Calculated properties

the elementary step CH3CH(CH3)CH2CH(CH3)CH3* + * → CH3CH(CH3)CH2C(CH3)CH3* + H* on Ru(0001) was studied in harmonic transition-state theory on optB88-vdW//rev-vdW-DF2 (remark: the same calculation in rev-vdW-DF2 missed its lab check on barriers), where its log10 of the forward rate coefficient in s⁻¹ at 200 °C equals 3.7, its log10 of the forward rate coefficient in s⁻¹ at 300 °C equals 5.2, its log10 of the forward rate coefficient in s⁻¹ at 400 °C equals 6.3, its log₁₀(k_−1/s⁻¹), reverse step, per site with θ = 1 for each reacting adsorbate, T = 300 °C equals 6.8 and its log10 of the reactive uptake coefficient per gas-surface collision at T = 300 °C equals -3.3.
the reaction step from Al(CH3)3* and MoO2F2* to Al(CH3)3F* and MoO2F* on the Mo(110) facet was studied in harmonic transition-state theory on RPBE//rev-vdW-DF2 (remark: only an estimate, as no saddle converged; further bonds break past the saddle), where its log10 of the forward rate constant in site⁻¹ s⁻¹ at 200 °C and unit coverages equals 5.2, its log10 of the forward rate constant in site⁻¹ s⁻¹ at 300 °C and unit coverages equals 6.6, its log10 of the forward rate constant in site⁻¹ s⁻¹ at 400 °C and unit coverages equals 7.6 and its log₁₀(k_−1/s⁻¹), reverse step, per site with θ = 1 for each reacting adsorbate, T = 300 °C equals 4.0.